Simulation summary

When N_i⁰ in CaB2N4H16 (space group C2/m, monoclinic) (calculated in a cell of 69 atoms) is calculated with LDA, the net spin magnetic moment per cell is 1 μB and the highest spin moment of any atom is 0.226 μB.